DFT results

tetragonal Mg2ZnNi [#123]; hybrid DFT (HSE06); electronic DOS in a window of about ±0.2 eV centered on the Fermi energy 0.313 states/eV per atom
tetragonal YSbO2F2 [#115]; DFT-PBEsol (remark: without LO-TO splitting); maximum zone-center phonon frequency (no LO-TO splitting) 472 cm^-1
monoclinic LiSn2I5 [#5]; DFT (LDA); minimum optical phonon frequency ω_min at the Γ point (imaginary modes negative) 19.31 cm^-1
orthorhombic AlB2PAs2 [#44], uniaxial strain ∥ [010]: +3.6%, transverse dimensions constant; DFT (r2SCAN) (remark: without LO-TO splitting); maximum zone-center phonon frequency (no LO-TO splitting) 642 cm^-1
rhombohedral TaNbCuAl3 [#160], under uniaxial strain of -2% in the [1-100] direction; PET-MAD-S 1.6 (machine-learned potential); V/N 14.7 Å³ per atom
cubic V2MoCr [#225]; PET-OMAD-S (machine-learned potential); bulk modulus B 212 GPa
LaPtBi2 [P4/nmm]; DFT-PBEsol; enthalpy of formation -0.71 eV/atom
Ga4AsSb3 [Amm2]; DFT-PBEsol; enthalpy of formation -0.14 eV/atom
orthorhombic MgCd2ZnSe4 [#25]; DFT (r2SCAN); V/N 26.6 Å³ per atom
rhombohedral SrCoF6 [#166]; PET-OMat-S (machine-learned potential); V/N 12.8 Å³ per atom
Y2ScInN4 [P4/mmm]; DFT-PBEsol (remark: without LO-TO splitting); maximum zone-center phonon frequency (no LO-TO splitting) 490 cm^-1
tetragonal WNi6In [#123]; DFT (LDA); electronic DOS in a window of about ±0.2 eV centered on the Fermi energy 0.815 states/eV per atom